Simulation summary

The point defect I_S in VMoS₂Se₂ (P6̄m2, no. 187) (1 in every 8 substituted) was studied in PBE+D3(BJ) (remark: doubtful), where its N(E) within ~0.4 eV of E_F equals 0.372 states/eV per atom.
Within rSCAN, the neutral point defect B_As (site 2 of 2) in B₅N₃As₂ (R3m, no. 160) (calculated in a cell of 40 atoms) is found to have a N(E) within ~0.4 eV of E_F of 0.051 states/eV per atom.
a (010)-oriented AlBN₂ surface (Pmc2₁, no. 26) (film thickness 20.1 Å) was studied in DFT-PBEsol, where its ionization energy equals 5.3 eV.
Within DFT-PBE, a (100)-oriented HfWO₄ surface (Pmmm, no. 47) (film thickness 7.6 Å) (remark: doubtful: it includes the strain energy of another functional's geometry) is found to have a surface energy γ of 1.6 J m-2.
A (100)-oriented film of WP (approximately 8 Å thick, with N on the outermost P sites) was studied in DFT-PBEsol, where its work function equals 4.8 eV.
Within vdW-DF-cx, NiCoH₂ (P4/mmm, no. 123) is found to have a net magnetic moment μ of 0.3 μB/atom.
Within SevenNet-l3i5 (machine-learned potential), the neutral point defect Te_W in a sheet of WTe₂ (in the tungsten-rich limit, using a cell of 36 atoms) is found to have a formation energy E_f of 1.3 eV.
Within DFT-PBEsol, the point defect As_Te in ZnTe (F4̄3m, no. 216) (1 in every 16 substituted) is found to have an energy of substitution of 1.0 eV.